Simulation summary

| Formula | Symmetry | System | Theory | Remark | Result |
|---|---|---|---|---|---|
| orthorhombic calcium zirconium trioxide | - | +1.6% [010] uniaxial strain | MS0 | - | median photon energy of the optical transitions 8.693 eV; elastic strain energy 2.334 meV/atom; uniaxial stress (tension positive) 3.816 GPa |
| AlBiO3 | C2/m, #12 | +2% (001) biaxial strain | TASK | - | median photon energy of the optical transitions 8.091 eV |
| 4H-stannic sulfide | P63mc, #186 | -2% [11-20] uniaxial strain | r2SCAN+D3(BJ) | - | median photon energy of the optical transitions 5.916 eV; elastic strain energy 3.867 meV/atom; uniaxial stress (tension positive) -2.689 GPa |
| Ga2SiSe | I-42d, #122 | under +4.5% shear between [100] and [001] | HLE16 | - | median photon energy of the optical transitions 4.069 eV |
| hexagonal tungsten silicide | - | uniaxially strained by +2% along [0001], zero transverse strain | r²SCAN | - | median photon energy of the optical transitions 3.333 eV; elastic strain energy 6.910 meV/atom; uniaxial stress (tension positive) 8.095 GPa |
| CdO | R3m | - | AK13 | - | median photon energy of the optical transitions 5.881 eV |
| TlYbF3 | Pm-3m, #221 | - | r²SCAN | 4f levels left out | median photon energy of the optical transitions 8.446 eV |
| KAlSe2 | I4/mcm | +2.4% biaxial strain in the (001) plane, other dimensions held | HSE06+BSE | - | median photon energy of the optical transitions 5.835 eV |
| Rb2SnClBr5 | I4mm, #107 | - | SCAN+rVV10 | - | median photon energy of the optical transitions 8.416 eV |
| HfZr2GeO8 | I4/mmm, #139 | - | r²SCAN | - | median photon energy of the optical transitions 8.271 eV |
| xenon | Im-3m, #229 | under an applied pressure of 1.5 GPa | G0W0+BSE | - | median photon energy of the optical transitions 10.82 eV |
| β-PbO | Pbcm | -1% uniaxial strain along [010] | rev-vdW-DF2 | - | median photon energy of the optical transitions 4.636 eV; elastic strain energy 0.310 meV/atom; uniaxial stress (tension positive) -0.301 GPa |